DFT results

crystal	space group	system	functional	nearest He–Ti separation [Å]	nearest He–N separation [Å]	distance between the He atom and the closest N site of the perfect lattice [Å]	helium hopping distance [Å]
TiN	Fm-3m	He migration by the interstitial mechanism, at the highest saddle for diffusion in three dimensions, He next to 2 Ti and 2 N	DFT-r2SCAN	1.76	1.80	1.50	2.12